Q: What does r2SCAN+rVV10 give for a surface Si atom (bonded to 4 Ni and Si, and to O of the adsorbate; 0.1 Å above the adsorbate-free surface's top heavy atom; one of 2 alike) beside intact adsorbed O3 on bare Pnma-NiSi(010) (shortest cell edge along b) (at a coverage of 0.89/nm²) (remark: the thin slab distorts; the surface is metastable, as it has a lower form; at best metastable, as a reacted form is lower)?
A: The shortest bond length Si-Ni is 2.26 Å, the longest bond length Si-Ni is 2.43 Å, the bond length Si-Si is 2.51 Å and the bond length Si-O (to the adsorbate) is 1.70 Å.